Q: What does DFT (r2SCAN) give for a two-dimensional (2D) nanosheet of Mo3S2Se4 (Cm, No. 8) (1 layer) (remark: doubtful)?
A: The CBM depth below vacuum is 3.87 eV.

Q: What does DFT (PBEsol) give for Rb2TeCl2Br4 (I4/m, No. 87)?
A: The direction-averaged hole mass mh (harmonic mean) is 1.270 m_0.

Q: What does hybrid DFT (HSE06) give for a (101) surface slab of TaAs2 (about 10 Å thick)?
A: The calculated energy gap is 0.00 eV.

Task: estimate the DFT (r2SCAN) result for Ta3VPt12 (Fmm2, No. 42).
Answer: average distance between Ta and its 12 nearest neighbours 2.794 angstrom

Task: estimate the PET-OMat-S (machine-learned potential) result for Sr2Ir2CuSi3 (Amm2, No. 38).
Answer: bulk modulus 99 GPa

Task: estimate the DFT (PBEsol) result for Nb substituting for Al in TaCo2Al (Fm-3m) (1 in 8).
Answer: energy of substitution 2.21 eV

Task: estimate the DFT (PBEsol) result for the point defect Sb_Te (next to 1 Pt and 2 V) in a sheet of PtV2Te6 (1 in 18) (remark: doubtful).
Answer: total spin moment ms of the cell 2.961 Bohr magnetons

Q: What does PET-OMat-S (machine-learned potential) give for the point defect V_In (q = 0) in In2GaAl4P7 (Imm2, No. 44) (28-atom cell, from the pure elements)?
A: The formation energy is 4.06 eV.